r2SCAN+U gives triclinic YBi2MnO6 in P1 an elastic constant (C24) of -14.2 GPa, an elastic constant (C25) of -10.6 GPa, an elastic constant (C26) of 14.0 GPa, an elastic constant (C34) of -12.5 GPa, an elastic constant (C35) of -6.0 GPa and an elastic constant (C36) of 2.5 GPa.

r2SCAN meta-GGA gives monoclinic Sr2ZnAsN in P21/m an elastic constant (C44) of 34.6 GPa, an elastic constant (C55) of 30.8 GPa, an elastic constant (C66) of 36.4 GPa, an elastic constant (C15) of 4.5 GPa, an elastic constant (C25) of 1.6 GPa and an elastic constant (C35) of 7.3 GPa.

r2SCAN meta-GGA gives monoclinic Ca5Zn4 in C2/m an elastic constant (C46) of 3.4 GPa.

r2SCAN meta-GGA predicts that Y2Mg3Au2 in C2/m has an elastic constant (C11) of 103 GPa, an elastic constant (C12) of 60.2 GPa, an elastic constant (C13) of 47.9 GPa, an elastic constant (C22) of 102 GPa, an elastic constant (C23) of 50.1 GPa and an elastic constant (C33) of 91.9 GPa.